PET-OMAD-S (machine-learned potential) predicts that HgMg2Zn2SeTe4 (Cm) (biaxially strained by +2% in the (010) plane) has an energy relative to the unstrained cell of 5.427 meV/atom and a mean in-plane stress, positive in tension of 1.431 GPa.
PBEsol predicts that YGa2AlN4 (I-4) has an elastic constant C13 of 143.9 GPa, an elastic constant C33 of 187.8 GPa, an elastic constant C44 of 87.39 GPa, a Poisson's ratio (Hill average) of 0.341, a longitudinal speed of sound in a polycrystal of 6.848 km/s and a transverse speed of sound in a polycrystal of 3.368 km/s.
optB88-vdW gives LiZrRhPb (F-43m) a bulk modulus of 111 GPa.
PET-OMat-S (machine-learned potential) gives MnRu2In3 (P4/mmm) a volume of 17.2 Å³/atom.
PET-MAD-S 1.6 (machine-learned potential) predicts that Ta2Zn (Fmmm) has a shear modulus (Hill average) of 72.06 GPa, a Young's modulus (Hill average) of 188.6 GPa, a Poisson's ratio (Hill average) of 0.309, a longitudinal speed of sound in a polycrystal of 4.282 km/s, a transverse speed of sound in a polycrystal of 2.253 km/s and an elastic Debye temperature of 293.7 K.
LDA predicts that CaMgP2Te3Se3 (P1) has an energy of formation of -0.58 eV/atom.
HSE06+D3 gives C2As2F12N2Te4 (P21/c) (pressurized to 0.5 GPa) a calculated band gap of 2.18 eV.
PBEsol predicts that HfCoSn (P-62m) has an energy of formation of -0.51 eV/atom.
LDA gives Fe4CoTl5 (P4/mmm) a density of states within about 0.2 eV of the Fermi level of 1.158 states/eV per atom, a spin polarisation near the Fermi level of -51.49 % and a largest spin moment on one atom of 2.239 μB.
r2SCAN predicts that C6H28N6S6Pb2 (P-1) (remark: doubtful: the cell isn't fully relaxed; without LO-TO splitting) has a top optical phonon of 3448 cm-1.
rev-vdW-DF2 gives ZrS3 (P21/m) (uniaxial strain ∥ [001]: -1.5%) a volume of 20.5 Å³/atom.
r2SCAN gives Fe2Co2Sn (R-3m) a volume of 13.1 Å³/atom.
rSCAN gives metacinnabar (HgS) (uniaxial strain ∥ [111]: -2.4%) an energy relative to the unstrained cell of 2.846 meV/atom and a uniaxial stress, positive in tension of -1.376 GPa.
PET-OMat-S (machine-learned potential) predicts that Ga3AlBSb5 (R3m) (biaxially strained by +2% in the (0001) plane) has a volume of 28.5 Å³/atom.
r2SCAN-L gives Fe2CdSi (P4/mmm) a net moment of 0.74 μB/atom.
GLLB-SC gives YHCl2 (P63/mmc) a hole mass (harmonic mean over directions) of 3.088 m_e.